DFT results

As2GaNb5 [I4/mcm] / r²SCAN / magnetization M 0.00 μ_B/atom
B2C2HfTa2 [P-6m2] / GGA-PBEsol / modulus of rigidity (G) 231 GPa / E-modulus 554 GPa